MgAl in R-3m, +1.5% uniaxial strain along [1-100]; AM05; density of states within about 0.2 eV of the Fermi level: 0.412 states/eV per atom; mean Fermi velocity: 11.79 10⁵ m/s